Simulation summary

We ran rev-vdW-DF2 on an adlayer of AlCl on Al/Cu-terminated η2-CuAl(001) (axes b < c < a) (lateral cell area: 1.23 nm²) and found that its mean Bader charge per adsorbate at 3.2 per nm² is 0.03 e, its φ (coverage 4.1 nm⁻²) is 5.19 eV, its mean Bader charge per adsorbate at 4.1 per nm² is -0.01 e, its φ (coverage 5.7 nm⁻²) is 5.12 eV, its mean Bader charge per adsorbate at 5.7 per nm² is 0.03 e and its φ (coverage 6.5 nm⁻²) is 5.03 eV.